Computed values

Calculations on NaCuBrI (P3m1) with HISS yield a calculated band gap of 3.4 eV. With vdW-DF, we obtain for a sheet of Nb2IrS6 (C2/m) (1 layer) (remark: doubtful: it includes the strain energy of another functional's geometry) a formation energy of -0.9 eV/atom. Calculations on Ba2Mg6Si3 (P-62m) with r2SCAN meta-GGA yield a volume of 26 Å³/atom. Calculations on Al3InBr12 (C2) with PET-OMat-S+D3(BJ) (machine-learned potential) yield a volume of 28 Å³/atom.